First-principles data

- V2CGe (R-3m, no. 166): GGA-PBEsol basal-plane ρλ 6.643 10⁻¹⁶ Ω m², ρ_0 × λ (∥ c) 7.322 10⁻¹⁶ Ω m²